Pd₄AgHg₃ (Cmmm), (001) face; r2SCAN; surface energy γ: 1.18 J/m^2
Cs₁₅AgPd₈I₁₆Cl₃₂ (C2), (111̄) face; r2SCAN; surface energy γ: 0.12 J/m^2
1T-TiTe2 (P-3m1), (0001) surface; r²SCAN+D4; surface energy γ: 0.15 J/m^2
Co₂SnAs (P2₁/c), (100) face; r²SCAN+rVV10; surface energy γ: 1.57 J/m^2
Sc₅Se₂S₆ (P4₃32), (100) face; r²SCAN+rVV10; surface energy γ: 0.57 J/m^2
SrMgCl₄ (I4₁/a), (001) face; r²SCAN+rVV10; surface energy γ: 0.36 J/m^2
In₂WO₄ (P2₁2₁2₁), (001) face; r²SCAN+rVV10 (remark: perhaps lowered by a distortion); surface energy γ: 0.45 J/m^2
Ta₂Re₅GeB₂ (P4/mbm), (100) face; r2SCAN; surface energy γ: 2.88 J/m^2
TlSbF6 (R-3), (11-20) surface; r²SCAN+rVV10; surface energy γ: 0.21 J/m^2
Ba3Sn2RuO9 (P4/mmm), (112) surface; r2SCAN; surface energy γ: 1.17 J/m^2
LiTl₂In₃F₁₂ (R3̄m), (0001) face; r2SCAN; surface energy γ: 0.17 J/m^2
Ag₂SiS₃ (P2₁/c), (001) face; r2SCAN (remark: may be polar); surface energy γ: 0.65 J/m^2
Ti₁₅S₂₈ (P321), (0001) face; r²SCAN+rVV10; surface energy γ: 0.15 J/m^2
ScAl₂Ge (I4/mmm), (101) face; r2SCAN; surface energy γ: 1.21 J/m^2
Mg₃Se₂S (C2), (111) face; r²SCAN+rVV10; surface energy γ: 0.67 J/m^2
Tc₃Co (Pmm2), (010) face; r2SCAN; surface energy γ: 2.62 J/m^2
ThAuH (Cmcm), (011) surface; r2SCAN; surface energy γ: 1.31 J/m^2
Cs₂TiTeS₂ (Cmcm), (110) face; r2SCAN; surface energy γ: 0.21 J/m^2
Pr₂PdSn₆ (Cmmm), (110) face; r2SCAN; surface energy γ: 0.82 J/m^2
Ba₂PdH₄ (P1), (102̄) face; r²SCAN+rVV10; surface energy γ: 0.64 J/m^2
BaLa₂Co₂ThO₈ (P4/mmm), (103) face; r2SCAN (remark: may be polar); surface energy γ: 0.84 J/m^2
Pt8CuAg15 (Cm), (010) surface; r²SCAN+rVV10; surface energy γ: 1.44 J/m^2
Pt₅Al₆O₁₂ (P6̄2m), (213̄0) face; r2SCAN; surface energy γ: 1.64 J/m^2
C15 ZrZn₂ (Fd3̄m), (110) face; r2SCAN; surface energy γ: 1.74 J/m^2
rhombohedral Ba₂BiTaO₆, (0001) face; r2SCAN; surface energy γ: 0.70 J/m^2
cubic aluminum fluoride, (210) face; r2SCAN; surface energy γ: 0.98 J/m^2
scheelite SrWO4 (I41/a), (114) surface; r2SCAN; surface energy γ: 0.66 J/m^2
AgAsSe (Pnma), (100) face; r²SCAN+rVV10; surface energy γ: 0.37 J/m^2
body-centered tetragonal niobium dioxide (I4₁/a), (110) face; r2SCAN; surface energy γ: 1.23 J/m^2
cubic Laves phase HfW₂, (331) face; r2SCAN; surface energy γ: 3.41 J/m^2
BiSc₃S₆ (R3), (011̄2) face; r2SCAN; surface energy γ: 0.48 J/m^2
lanthanum digermanide (P6/mmm), (213̄0) face; r²SCAN+rVV10; surface energy γ: 0.75 J/m^2